DFT results

With HSE06 on r²SCAN geometries, we obtain for an H atom (of a hydroxyl; nearest O at 0.969 and 2.31 Å; its O has Ga at 1.83 Å (which has 4 O)) at interstitial H (charge -1; as a hydroxyl; nearest metals Ga at 2.3 Å, Ga at 2.8 Å, In at 3.3 Å, In at 3.3 Å and In at 3.6 Å) in amorphous InGaZnO4 (cooled at 270 K/ps) (remark: such values missed their lab check, which had only other elements; a learned potential made the glass; metals trap two of the electrons, and in HSE06 such forms are almost never as stable as charge +1) a C_Q (e²qQ/h) of ²H of 0.298 MHz and a ηQ of 0.05.
Calculations on an H atom (neighbours Ga at 1.61 Å (which has 3 O), Zn at 1.96 Å (4 O); nearest O at 2.46 and 2.60 Å) at interstitial H (charge -1; as H on metal; nearest metals Ga at 1.6 Å, Zn at 2.0 Å, Zn at 2.8 Å, Zn at 2.9 Å and Zn at 3.1 Å) in amorphous Ga-Zn oxide (Ga:Zn = 1:5) with r2SCAN (remark: such values missed their lab check, which had only other elements; a learned potential made the glass; usually not the lowest form at this charge; includes a lasting rearrangement of the glass) yield a C_Q (e²qQ/h) of ²H of 0.074 MHz and a ηQ of 0.07.
Calculations on an H atom (of a hydroxyl; nearest O at 0.986 and 1.91 Å; its O has In at 2.08 Å (which has 5 O), In at 2.28 Å (4 O), Zn at 2.29 Å (5 O)) at interstitial H (charge -1; as a hydroxyl; nearest metals Zn at 2.3 Å, In at 2.5 Å, In at 2.8 Å, Zn at 2.8 Å and Ga at 3.1 Å) in amorphous In-Ga-Zn oxide (In:Ga:Zn = 1:1:2) with LAK on r²SCAN geometries (remark: such values missed their lab check, which had only other elements; a learned potential made the glass; it may ionize in a larger cell; metals trap two of the electrons, and in HSE06 such forms are almost never as stable as charge +1; includes a lasting rearrangement of the glass) yield a C_Q (e²qQ/h) of ²H of 0.234 MHz and a ηQ of 0.06.
Calculations on an H atom (neighbours In at 1.77 Å (which has 4 O), Ga at 1.95 Å (4 O); nearest O at 2.37 and 2.55 Å) at an O vacancy holding two H (charge 0; as two H on metals; the missing O was bonded to 3 In; nearest metals In at 2.1 Å, In at 2.1 Å, In at 2.1 Å, Ga at 3.2 Å and Zn at 3.7 Å) in In-Ga-Zn oxide (amorphous, 1:2:1 metal atomic ratio) with r2SCAN (remark: such values missed their lab check, which had only other elements; a learned potential made the glass) yield a C_Q (e²qQ/h) of ²H of 0.049 MHz and a ηQ of 0.49.
With LAK on r²SCAN geometries, we obtain for an H atom (of a hydroxyl; nearest O at 0.981 and 1.89 Å; its O has Ga at 1.90 Å (which has 4 O), Zn at 2.04 Å (4 O)) at interstitial H (charge +1; as a hydroxyl; nearest metals Ga at 2.4 Å, Zn at 2.6 Å, In at 2.6 Å, Ga at 3.1 Å and Ga at 3.5 Å) in In-Ga-Zn oxide (amorphous, 1:1:4 metal atomic ratio) (remark: such values missed their lab check, which had only other elements; a learned potential made the glass) a C_Q (e²qQ/h) of ²H of 0.245 MHz and a ηQ of 0.04.
Calculations on an H atom (of a hydroxyl; nearest O at 0.968 and 2.11 Å; its O has Zn at 1.96 Å (which has 4 O), In at 2.22 Å (6 O)) at interstitial H (charge -1; as a hydroxyl; nearest metals Zn at 2.4 Å, Ga at 2.9 Å, In at 2.9 Å, In at 2.9 Å and In at 3.0 Å) in In-Ga-Zn oxide (amorphous, 2:1:1 metal atomic ratio) with r2SCAN (remark: such values missed their lab check, which had only other elements; a learned potential made the glass; it may ionize in a larger cell; metals trap two of the electrons, and in HSE06 such forms are almost never as stable as charge +1) yield a C_Q (e²qQ/h) of ²H of 0.291 MHz and a ηQ of 0.04.
Calculations on an H atom (of a hydroxyl; nearest O at 0.963 and 2.36 Å; its O has In at 2.14 Å (which has 6 O), In at 2.15 Å (5 O)) at interstitial H (charge -1; as a hydroxyl; nearest metals In at 2.6 Å, In at 2.6 Å, In at 2.8 Å, Zn at 3.1 Å and In at 3.2 Å) in In-Ga-Zn oxide (amorphous, 2:2:1 metal atomic ratio) with r2SCAN (remark: such values missed their lab check, which had only other elements; a learned potential made the glass; metals trap two of the electrons, and in HSE06 such forms are almost never as stable as charge +1; includes a lasting rearrangement of the glass) yield a C_Q (e²qQ/h) of ²H of 0.310 MHz and a ηQ of 0.03.
With HSE06 on r²SCAN geometries, we obtain for an H atom (neighbours In at 1.97 Å (which has 5 O), In at 1.98 Å (5 O); nearest O at 2.56 and 2.79 Å) at an O vacancy holding one H (charge +1; as H on metal; the missing O was bonded to 4 In; nearest metals In at 2.1 Å, In at 2.1 Å, In at 2.4 Å, In at 2.5 Å and In at 3.6 Å) in amorphous In-Zn-O with In:Zn = 1:1 (remark: such values missed their lab check, which had only other elements; a learned potential made the glass) a C_Q (e²qQ/h) of ²H of 0.049 MHz and a ηQ of 0.22.
With HSE06 on r²SCAN geometries, we obtain for an H atom (neighbours Ga at 1.61 Å (which has 4 O); nearest O at 2.60 and 2.75 Å) at an O vacancy holding one H (charge +1; as H on metal; the missing O was bonded to 3 Ga; nearest metals Ga at 1.9 Å, Ga at 2.4 Å, Ga at 2.6 Å, Ga at 3.0 Å and Zn at 3.3 Å) in amorphous Ga-Zn oxide (Ga:Zn = 2:1) (remark: such values missed their lab check, which had only other elements; a learned potential made the glass; includes a lasting rearrangement of the glass) a C_Q (e²qQ/h) of ²H of 0.064 MHz and a ηQ of 0.13.
Calculations on an H atom (of a hydroxyl; nearest O at 0.975 and 1.88 Å; its O has Zn at 1.95 Å (which has 3 O), Zn at 1.98 Å (4 O), Zn at 2.26 Å (5 O)) at an O vacancy holding two H (charge +2; as one H on metal and a hydroxyl; the missing O was bonded to 2 Ga and 1 Zn; nearest metals Ga at 1.7 Å, Ga at 2.1 Å, Zn at 2.2 Å, Zn at 3.3 Å and Zn at 3.5 Å) in amorphous Ga-Zn-O with Ga:Zn = 1:1 with HSE06 on r²SCAN geometries (remark: such values missed their lab check, which had only other elements; a learned potential made the glass) yield a C_Q (e²qQ/h) of ²H of 0.260 MHz and a ηQ of 0.03.